Simulation summary

According to DFT (r2SCAN), HfZrBi (No. 62) has a volume of 23.5 Å3/atom.
According to DFT-PBEsol, NiCu2Zn3 (No. 123) has a volume of 12.1 Å3/atom.